Computed values

[r²SCAN+rVV10] AlKTe₂ (I4/mcm): formation energy = -0.95 eV per atom
[r2SCAN] NbGdO₄ (P2/c): formation energy = -3.41 eV per atom